Simulation summary

Ga6S6Te2Se in C2/m, no. 12 by HSE06+D3(BJ) (remark: doubtful: it includes the strain energy of another functional's geometry) → energy of mixing from Ga2S2Te and Ga2S2Se in the R-3m structure 13.87 meV/atom